Computed values

At the harmonic transition-state theory on RPBE//rev-vdW-DF2 level, CH3CH(CH3)O group transfer from adsorbed Al(CH3CH(CH3)O)(CH3)2 to the Al-terminated Al3Ti(110) surface leaving adsorbed Al(CH3)2 (remark: only an estimate, as no saddle converged; a reactant or product has no intact minimum) shows a log10 of the reverse reaction rate per site in s⁻¹ at unit coverages and 300 °C of 8.8.
According to harmonic transition-state theory on optB88-vdW//rev-vdW-DF2, AlH(CH3)2(ads) + TiCl4(ads) → AlH(CH3)2Cl(ads) + TiCl3(ads) on Al-terminated γ-TiAl(110) (remark: the same calculation in rev-vdW-DF2 missed its lab check on barriers; a bond is so stretched that an adsorbate may be little more than its pieces) has a log10 of the reverse reaction rate per site in s⁻¹ at unit coverages and 300 °C of 10.0.
At the harmonic transition-state theory on rev-vdW-DF2 level, the dissociation step *MoO2(C2H5)I → *MoO2I + *C2H5 on the (110) facet of Mo (remark: this method missed its lab check on barriers; a bond is so stretched that an adsorbate may be little more than its pieces) shows a log10 of the reverse reaction rate per site in s⁻¹ at unit coverages and 300 °C of 4.5.
At the harmonic transition-state theory on optB88-vdW//rev-vdW-DF2 level, the reaction CH3O* → CH3* + O* on Si-terminated C54-TiSi2(111) (remark: the same calculation in rev-vdW-DF2 missed its lab check on barriers; a lower minimum than the products' lies just after the saddle) shows a log10 of the reverse reaction rate per site in s⁻¹ at unit coverages and 300 °C of -6.5.
According to harmonic transition-state theory on optB88-vdW//rev-vdW-DF2, the reaction H2O* + O* → 2 OH* on Si-terminated tetragonal MoSi2(112) (remark: the same calculation in rev-vdW-DF2 missed its lab check on barriers) has a log10 of the reverse reaction rate per site in s⁻¹ at unit coverages and 300 °C of 1.0.
According to harmonic transition-state theory on RPBE//rev-vdW-DF2, the reaction Rh(cod)(Cp)* → Rh(Cp)* + cod* on Rh(111) (cod: 1,5-cyclooctadiene) (remark: DFT didn't follow the whole path) has a log10 of the reverse reaction rate per site in s⁻¹ at unit coverages and 300 °C of -7.9 and a log10 of the reactive sticking coefficient at 300 °C of -22.8.
According to harmonic transition-state theory on r2SCAN+rVV10//rev-vdW-DF2, MoO2(NH)Br* → MoO2NBr* + H* on the Mo/N-terminated β-Mo2N(001) surface (remark: the same calculation in rev-vdW-DF2 missed its lab check on barriers) has a log10 of the reverse reaction rate per site in s⁻¹ at unit coverages and 300 °C of 0.5.
At the harmonic transition-state theory on optB88-vdW//rev-vdW-DF2 level, CH3C(O)CHC(CH2)O ligand transfer from adsorbed Ru(CH3C(O)CHC(CH2)O)(acac) to the Ru(10-11) surface leaving adsorbed Ru(acac) (acac: acetylacetonate) (remark: the same calculation in rev-vdW-DF2 missed its lab check on barriers; close to its periodic image, so may depend on the cell's size) shows a log10 of the reverse reaction rate per site in s⁻¹ at unit coverages and 300 °C of -2.7.
According to harmonic transition-state theory on optB88-vdW//rev-vdW-DF2, AlHI2* dissociation to AlHI* + I* on the CoAl(110) surface exposing both Al and Co (remark: the same calculation in rev-vdW-DF2 missed its lab check on barriers; the barrier may be too low, as DFT didn't follow the whole path) has a log10 of the reverse reaction rate per site in s⁻¹ at unit coverages and 300 °C of 6.9 and a log10 of the reactive sticking coefficient at 300 °C of 0.0.
According to harmonic transition-state theory on RPBE//rev-vdW-DF2, the reaction Cu(CH3C(O)CHC(CH2)O)(P(CH3)3)* → Cu(P(CH3)3)* + CH3C(O)CHC(CH2)O* on Al-terminated θ-CuAl2(001) (remark: no saddle was found on the path; a reactant or product has no intact minimum) has a log10 of the reverse reaction rate per site in s⁻¹ at unit coverages and 300 °C of 4.9.
At the harmonic transition-state theory on rev-vdW-DF2 level, SiHN(CH3)2_ads → SiN(CH3)2_ads + H_ads on silicon-terminated tetragonal WSi2(112) (remark: this method missed its lab check on barriers; the barrier may be too low, as DFT didn't follow the whole path) shows a log10 of the reverse reaction rate per site in s⁻¹ at unit coverages and 300 °C of 5.5.